With DFT-r2SCAN, we obtain for CsBaHgBi [F4̄3m] a hole effective mass (harmonic mean over directions) of 0.373 m_e.